Calculated properties

When a (001)-oriented orthorhombic Y2Rh2CuSi3 surface (No. 38) (top layer Si, then 2 Rh, Si, Y and Cu and, on the other side, top layer Y, then Si and Cu) is calculated with r2SCAN meta-GGA, the average surface energy is 1.63 J m⁻² and the half the trace of the mean surface stress tensor (tensile positive) is 0.0 N/m.

We ran r2SCAN meta-GGA on the (100) surface of BaGd2PdO5 (P4/mbm) (ending in Gd over 2 O) and found that its magnetic moment within the atomic spheres of the uppermost Gd atoms is 6.82 μB.

When a (102)-oriented tetragonal CsV2OS2 surface (No. 123) (top layer half a plane of V, then S) is calculated with r2SCAN meta-GGA, the work function φ is 3.13 eV.

When a (001)-oriented tetragonal PbSnTe2 surface (No. 123) (top layer PbTe, then SnTe, from the bulk band edges) is calculated with r2SCAN+rVV10, the electron affinity is 3.48 eV.